Calculated properties

formula, theory, remark, E_seg relative to the same defect in bulk RuAl (negative = bound) [eV]
Al self-interstitial diffusion along the Σ5(210)[001] symmetric tilt grain boundary of CsCl-type RuAl, r²SCAN, "not checked against measurements; the defect's lowest form includes an antisite, and might come apart", -3.27